crystal, space group, case, functional, remark, substitutional energy [eV]
TiSnSe4, P2/m, "As substituting for Se (next to 1 Sn and 2 Ti), 1 in 16", DFT (LDA), -, 1.04
Ge2 Sb4 Se1 Te7, P1, "Bi incorporated on the Sb sublattice (BiSb) (site 3 of 4), 1 out of 8", optB88-vdW, doubtful: it includes the strain energy of another functional's geometry, -0.23
Nb2SSe3, P3m1, "P substituting for S, 1 in 4", PBE+D3(BJ), -, 1.75
C4 Nb1 Si2 Ta1, P3m1, "Ga incorporated on the Si sublattice (GaSi) (site 1 of 2), 1 out of 8", DFT (PBEsol), -, 0.80
Cd2 Mg1 Te4 Zn1, I4̄, "Au incorporated on the Cd sublattice (AuCd) (site 2 of 2), 1 out of 8", DFT (PBE), -, 1.51
Al1 Ga1 N1 P1, Pm, "C incorporated on the N sublattice (CN) (next to 3 Al and 1 Ga), 1 out of 8", MACE-MPA-0 (machine-learned potential), -, 2.00
Cu2 Ni1, Fm3̄m, "Pt incorporated on the Ni sublattice (PtNi), 1 out of 8", PET-OMat-S+D3(BJ) (machine-learned potential), -, -0.30
Hf1 S3 Se1 Zr1, P3m1, "Bi incorporated on the Se sublattice (BiSe), 1 out of 4", PBE+D3(BJ), -, 2.22
Cr1 N2 Ti1, R3̄m, "W incorporated on the Ti sublattice (WTi), 1 out of 7", DFT (r2SCAN), -, 4.25
Hf3 S1 Se4 Te1, P3m1, "Sb incorporated on the Te sublattice (SbTe), 1 out of 4", vdW-DF-cx, doubtful: it includes the strain energy of another functional's geometry, 1.28
Bi1 Pt1 Sb1, R3, "Si incorporated on the Sb sublattice (SiSb) (site 2 of 2), 1 out of 8", TPSS, doubtful: it includes the strain energy of another functional's geometry, 0.42
Al1 As3 Bi1 In3, Amm2, "Se incorporated on the Bi sublattice (SeBi), 1 out of 4", r2SCAN+D3(BJ), -, -1.41
Pb2 Sc2 Se5, P3̄m1, "Cl incorporated on the Se sublattice (ClSe) (next to 3 Sc), 1 out of 20", rev-vdW-DF2, -, -1.01
Pt1 S2 Se2 Sn1, P3m1, "Bi incorporated on the Se sublattice (BiSe) (site 1 of 4), 1 out of 12", PET-OMat-S+D3(BJ) (machine-learned potential), -, 0.76
hexagonal Na₃Sb, -, "Zn incorporated on the Na sublattice (ZnNa) (11-fold site), 1 out of 18", DFT (PBE), doubtful: it includes the strain energy of another functional's geometry, 1.27
zeta′-Au₅Sn, -, "Cd incorporated on the Sn sublattice (CdSn), 1 out of 4", MACE-MPA-0 (machine-learned potential), -, -0.29